First-principles data

Calculations on BrCl₅PtTl₂ (#107) with r2SCAN+rVV10 shifted to the HSE06 gap yield a n∞ of 2.20, an electronic dielectric constant of 4.84, a real part of the complex refractive index at 589 nm of 2.31, a long-wavelength Δn of 0.038, a refractive-index anisotropy at 589 nm of 0.058 and an absorption threshold for vertical transitions at α = 1 μm⁻¹ of 3.20 eV.
Calculations on AtCl₄Li₅ (#156) with r2SCAN shifted to the HSE06 gap+SOC yield a n∞ of 1.71, an electronic dielectric constant of 2.91, a real part of the complex refractive index at 589 nm of 1.74, a long-wavelength Δn of 0.006, a refractive-index anisotropy at 589 nm of 0.003 and an absorption threshold for vertical transitions at α = 1 μm⁻¹ of 4.02 eV.
With r2SCAN shifted to the HSE06 gap, we obtain for AgNa₅O₄ (#12) a n∞ of 1.90, an electronic dielectric constant of 3.61, a real part of the complex refractive index at 589 nm of 2.03, a long-wavelength Δn of 0.383, a refractive-index anisotropy at 589 nm of 0.501 and a Vd of 8.0.
Calculations on Rb2Pb2O3 (I213) with r2SCAN shifted to the HSE06 gap yield a n∞ of 2.10, an electronic dielectric constant of 4.43, a real part of the complex refractive index at 589 nm of 2.27, an absorption threshold for vertical transitions at α = 1 μm⁻¹ of 2.59 eV, a calculated absorption edge offset above Eg of 0.04 eV and an absorption threshold for vertical transitions at α = 10 μm⁻¹ of 3.16 eV.
Calculations on BaCuF₇Fe (#9) with r2SCAN+U shifted to the HSE06 gap yield a n∞ of 1.56, an electronic dielectric constant of 2.43, a real part of the complex refractive index at 589 nm of 1.57, a long-wavelength Δn of 0.025, a refractive-index anisotropy at 589 nm of 0.027 and a Vd of 54.
With r2SCAN shifted to the HSE06 gap, we obtain for Ra2RuF8 (C2/m) a n∞ of 1.54, an electronic dielectric constant of 2.38, a real part of the complex refractive index at 589 nm of 1.56, a long-wavelength Δn of 0.049, a refractive-index anisotropy at 589 nm of 0.054 and a Vd of 53.
Calculations on C12H20Si2 (C2221) with r2SCAN+rVV10 shifted to the HSE06 gap yield a n∞ of 1.69, an electronic dielectric constant of 2.86, a real part of the complex refractive index at 589 nm of 1.72, a long-wavelength Δn of 0.196, a refractive-index anisotropy at 589 nm of 0.215 and a Vd of 38.
With r2SCAN+rVV10 shifted to the HSE06 gap, we obtain for Ga₂Te₃ (#109) a n∞ of 2.74, an electronic dielectric constant of 7.48, a real part of the complex refractive index at 589 nm of 3.12, a long-wavelength Δn of 0.038, a refractive-index anisotropy at 589 nm of 0.152 and an absorption threshold for vertical transitions at α = 1 μm⁻¹ of 2.08 eV.
Calculations on Sr4PbTe5 (I4/mmm) with r2SCAN shifted to the HSE06 gap+SOC yield a n∞ of 2.90, an electronic dielectric constant of 8.42, a real part of the complex refractive index at 589 nm of 3.04, a long-wavelength Δn of 0.386, a refractive-index anisotropy at 589 nm of 0.184 and an absorption threshold for vertical transitions at α = 1 μm⁻¹ of 1.17 eV.
Calculations on HgO₆TeV (#15) with r2SCAN shifted to the HSE06 gap yield a n∞ of 2.07, an electronic dielectric constant of 4.31, a real part of the complex refractive index at 589 nm of 2.14, a long-wavelength Δn of 0.205, a refractive-index anisotropy at 589 nm of 0.247 and a Vd of 19.
Calculations on vacancy-ordered double perovskite Cl₆K₂Ti with r2SCAN+rVV10 shifted to the HSE06 gap yield a n∞ of 1.90, an electronic dielectric constant of 3.60, a real part of the complex refractive index at 589 nm of 1.99, a Vd of 13, an absorption threshold for vertical transitions at α = 1 μm⁻¹ of 3.51 eV and a calculated absorption edge offset above Eg of 0.13 eV.
With r2SCAN shifted to the HSE06 gap, we obtain for CaO₃Ru (#148) a n∞ of 2.37, an electronic dielectric constant of 5.63, a real part of the complex refractive index at 589 nm of 2.70, a long-wavelength Δn of 0.248, a refractive-index anisotropy at 589 nm of 0.280 and an absorption threshold for vertical transitions at α = 1 μm⁻¹ of 2.18 eV.
With r2SCAN+U shifted to the HSE06 gap, we obtain for BaSrFe4O8 (Cmc21) a n∞ of 1.96, an electronic dielectric constant of 3.84, a real part of the complex refractive index at 589 nm of 2.02, a long-wavelength Δn of 0.005, a refractive-index anisotropy at 589 nm of 0.006 and a Vd of 22.
Calculations on AgBiMo₂O₈ (#119) with r2SCAN shifted to the HSE06 gap+SOC yield a n∞ of 2.18, an electronic dielectric constant of 4.74, a real part of the complex refractive index at 589 nm of 2.26, a long-wavelength Δn of 0.145, a refractive-index anisotropy at 589 nm of 0.178 and a Vd of 18.
With r2SCAN+rVV10 shifted to the HSE06 gap, we obtain for C₁₀H₁₂N₂O₄Zn (#13) a n∞ of 1.74, an electronic dielectric constant of 3.03, a real part of the complex refractive index at 589 nm of 1.78, a long-wavelength Δn of 0.281, a refractive-index anisotropy at 589 nm of 0.316 and a Vd of 27.
With r2SCAN+rVV10 shifted to the HSE06 gap, we obtain for Na₃Pr₂Se₆Tm (#12) a n∞ of 2.39, an electronic dielectric constant of 5.69, a real part of the complex refractive index at 589 nm of 2.56, a long-wavelength Δn of 0.139, a refractive-index anisotropy at 589 nm of 0.190 and a Vd of 9.8.
Calculations on Mo₂O₁₃P₃ (#9) with r2SCAN+U shifted to the HSE06 gap yield a n∞ of 1.84, an electronic dielectric constant of 3.38, a real part of the complex refractive index at 589 nm of 1.86, a long-wavelength Δn of 0.122, a refractive-index anisotropy at 589 nm of 0.084 and an absorption threshold for vertical transitions at α = 1 μm⁻¹ of 1.57 eV.
Calculations on AsRb₂SbYb₂ (#99) with r2SCAN+rVV10 shifted to the HSE06 gap yield a n∞ of 2.54, an electronic dielectric constant of 6.47, a real part of the complex refractive index at 589 nm of 3.02, a long-wavelength Δn of 0.103, a refractive-index anisotropy at 589 nm of 0.297 and an absorption threshold for vertical transitions at α = 1 μm⁻¹ of 1.68 eV.
Calculations on Tl4Bi2S5 (Pnma) with r2SCAN+rVV10 shifted to the HSE06 gap yield a n∞ of 3.45, an electronic dielectric constant of 11.9, a real part of the complex refractive index at 589 nm of 4.52, a long-wavelength Δn of 0.060, a refractive-index anisotropy at 589 nm of 0.214 and an absorption threshold for vertical transitions at α = 1 μm⁻¹ of 1.72 eV.
With r2SCAN+rVV10 shifted to the HSE06 gap, we obtain for Ga₂MgTe₄ (#111) a n∞ of 2.81, an electronic dielectric constant of 7.87, a real part of the complex refractive index at 589 nm of 3.21, a long-wavelength Δn of 0.004, a refractive-index anisotropy at 589 nm of 0.003 and an absorption threshold for vertical transitions at α = 1 μm⁻¹ of 1.63 eV.
With r2SCAN+rVV10 shifted to the HSE06 gap, we obtain for CsNaTl2Br8 (I-4) a n∞ of 1.94, an electronic dielectric constant of 3.76, a real part of the complex refractive index at 589 nm of 2.06, a long-wavelength Δn of 0.035, a refractive-index anisotropy at 589 nm of 0.047 and an absorption threshold for vertical transitions at α = 1 μm⁻¹ of 2.66 eV.
With r2SCAN+rVV10 shifted to the HSE06 gap, we obtain for GaIrSe₃ (#11) a n∞ of 3.16, an electronic dielectric constant of 9.98, a real part of the complex refractive index at 589 nm of 3.74, a long-wavelength Δn of 0.404, a refractive-index anisotropy at 589 nm of 0.577 and an absorption threshold for vertical transitions at α = 1 μm⁻¹ of 1.80 eV.
Calculations on Na4MnN3 (C2/c) with r2SCAN shifted to the HSE06 gap yield a n∞ of 2.02, an electronic dielectric constant of 4.08, a real part of the complex refractive index at 589 nm of 2.11, a long-wavelength Δn of 0.372, a refractive-index anisotropy at 589 nm of 0.430 and a Vd of 14.
With r2SCAN shifted to the HSE06 gap, we obtain for Ba₃C₄N₈Na₂ (#14) a n∞ of 1.89, an electronic dielectric constant of 3.56, a real part of the complex refractive index at 589 nm of 1.93, a long-wavelength Δn of 0.194, a refractive-index anisotropy at 589 nm of 0.210 and a Vd of 31.